crystal & symmetry & theory & remark & formation enthalpy [eV atom⁻¹] \\
\hline
RbKCl2 & Fm-3m & PET-OMAD-S+D3(BJ) (machine-learned potential) & - & -2.09 \\
V$_{12}$GaCoRh$_2$ & Fm$\bar{3}$, #202 & MS-PBEl & doubtful: it includes the strain energy of another functional's geometry & -0.30 \\